First-principles data

## hydrogen in molybdenum with 10 ppm of titanium at 55°C
PBE results
trap binding energy: 0.206 eV